Simulation summary

When HfZrS<sub>4</sub> in #10 (-1% uniaxial strain parallel to [010]) is calculated with r²SCAN+rVV10, the mean atomic volume is 22.7 A^3/atom.